## Fr5CuO2Te in P4/mmm, -3% biaxial strain in the (110) plane, other dimensions held
HISS results
calculated energy band gap: 2.01 eV

## Sn2PtS4Se2 in C2/m, -0.5% biaxial strain in the (100) plane
HSE06+D3(BJ) results
calculated energy band gap: 1.18 eV

## zinc telluride in P6<sub>3</sub>mc
DD-r2SCANH results
calculated energy band gap: 2.52 eV
measured: ZnTe (sphalerite, F-43m): band gap 2.25 eV (at Γ)

## ordered Hf<sub>0.5</sub>Zr<sub>0.5</sub>V<sub>5</sub> in C2/m, (001) plane strained biaxially by +1.6%, remaining dimensions unchanged
HSE06 hybrid DFT results
calculated energy band gap: 0.00 eV

## ordered BaS<sub>0.2</sub>Se<sub>0.8</sub> in Immm
HSE06 hybrid DFT results
calculated energy band gap: 2.89 eV

## InVO4 in Cmcm, +0.75% shear strain between [010] and [001]
rVV10 results
calculated energy band gap: 3.21 eV

## ordered HgS<sub>0.25</sub>Se<sub>0.5</sub>Te<sub>0.25</sub> in P4/mmm
HSE06 hybrid DFT results
calculated energy band gap: 0.00 eV

## Cl6 Ge1 K2 in I4/m
HISS results
calculated energy band gap: 3.95 eV

## O6 Se1 Sr1 Zr1 in P312, in the SrZrTeO<sub>6</sub> lattice
HSE06 hybrid DFT results
calculated energy band gap: 3.43 eV

## Gd3 O1 Sc1 in Pm-3m, -2.4% isotropic strain within the (001) plane
r2SCAN meta-GGA results
remark: not the ground state
calculated energy band gap: 0.00 eV

## Mg1 Se5 Te2 Zn6 in R3m
r2SCANh+SOC results
calculated energy band gap: 1.04 eV

## ordered Zr<sub>0.5</sub>Ti<sub>0.5</sub>AgCuIn in P-4m2, in the ZrTiPd<sub>2</sub>Cu<sub>2</sub>In<sub>2</sub> lattice
PBEsol+DMFT results
calculated energy band gap: 0.00 eV